DFT results

Ta(HBr)(NH2)Br on N-terminated ε-TaN(10-11) | rev-vdW-DF2 | longest N-H bond length within the adsorbate: 1.03 Å
gaseous MoO(OMe)2, name: dimethoxooxomolybdenum | PBE0-D3(BJ)//ωB97X-D3(BJ) (remark: not checked against measurements) | anion vertical detachment energy: 1.08 eV